First-principles data

r2SCAN+rVV10 gives NiRuTaTe2 (P21) an E_compound − E_competing phases of 47 meV/atom and a Fermi-level density of states of 0.52 per eV per atom.
r2SCAN predicts that GaNbO4 (P-421m) has an E_compound − E_competing phases of 45 meV/atom.
r2SCAN+rVV10 predicts that Sr2Pb(PO4)2 (R3m) has an E_compound − E_competing phases of 1 meV/atom.
r2SCAN predicts that CsScV2O7 (R3m) has an E_compound − E_competing phases of -14 meV/atom.
r2SCAN gives NaPt6Zn4In (I4/mmm) an E_compound − E_competing phases of 31 meV/atom and a Fermi-level density of states of 0.22 per eV per atom.
r2SCAN+rVV10 predicts that Ba2SbAs (P212121) has an E_compound − E_competing phases of 33 meV/atom.
r2SCAN+rVV10 predicts that PbMg2Se3 (P-3m1) has an E_compound − E_competing phases of 39 meV/atom.
r2SCAN predicts that Na2ZrGe2O7 (P-1) has an E_compound − E_competing phases of -6 meV/atom.
r2SCAN+U predicts that SrLaCoO4 (C2/m) has an E_compound − E_competing phases of -18 meV/atom.
r2SCAN predicts that PdAuPb (Pnma) has an E_compound − E_competing phases of 16 meV/atom.
r2SCAN+D4 predicts that (SF3)(SOF2)(SO3F) (P1) has an E_compound − E_competing phases of 82 meV/atom.
r2SCAN predicts that Cu2NiO4 (Imma) has an E_compound − E_competing phases of 5 meV/atom and a Fermi-level density of states of 0.20 per eV per atom.
r2SCAN+rVV10 predicts that K2Ti5O8N2 (Cm) has an E_compound − E_competing phases of 32 meV/atom and a cohesive energy Ec of 6.27 eV atom⁻¹.
r2SCAN+U gives Fe3CrO6 (R32) an E_compound − E_competing phases of 10 meV/atom.
r2SCAN predicts that Ba5(O2)4(OH)2 (P1) has an E_compound − E_competing phases of 15 meV/atom.
r2SCAN+U predicts that LaCoO3 (P-1) has an E_compound − E_competing phases of 5 meV/atom and a Fermi-level density of states of 0.02 per eV per atom.
r2SCAN+U predicts that CuCoF6 (C2/m) has an E_compound − E_competing phases of 9 meV/atom.
r2SCAN+rVV10 gives K3Sc3Zr2O10 (Cm) an E_compound − E_competing phases of 24 meV/atom.
r2SCAN+rVV10 gives CsAuCl2 (Cccm) an E_compound − E_competing phases of 71 meV/atom.
r2SCAN+rVV10 predicts that MnNiBe2 (P4/mmm) has an E_compound − E_competing phases of 46 meV/atom and a Fermi-level density of states of 0.35 per eV per atom.
r2SCAN predicts that TiTaCo4Al2 (R-3m) has an E_compound − E_competing phases of 7 meV/atom and a Fermi-level density of states of 0.36 per eV per atom.
r2SCAN predicts that Zr2Al3C4 (P3m1) has an E_compound − E_competing phases of 35 meV/atom.
r2SCAN+rVV10 predicts that Cs4FeS5 (P-1) has an E_compound − E_competing phases of 32 meV/atom.
r2SCAN gives AuInPb (F-43m) an E_compound − E_competing phases of 41 meV/atom.
r2SCAN gives Li11Co2N7 (P1) an E_compound − E_competing phases of 58 meV/atom.
PBE predicts that Ca2VN3 (Cmc21) has an E_compound − E_competing phases of 37 meV/atom.
PBE gives WOsB (Pnma) an E_compound − E_competing phases of 38 meV/atom.
r2SCAN predicts that Mg5Ir2Pt (P4/nmm) has an E_compound − E_competing phases of 21 meV/atom and a Fermi-level density of states of 0.26 per eV per atom.
r2SCAN+rVV10 gives AgSn3SbTe5 (R3m) an E_compound − E_competing phases of 17 meV/atom.
r2SCAN predicts that Zr6SiSb2 (P-62m) has an E_compound − E_competing phases of -40 meV/atom and a Fermi-level density of states of 0.31 per eV per atom.
r2SCAN gives KCdP (P4/nmm) an E_compound − E_competing phases of -92 meV/atom.
r2SCAN+D4 gives GeS2Br6F6 (P-1) an E_compound − E_competing phases of 69 meV/atom.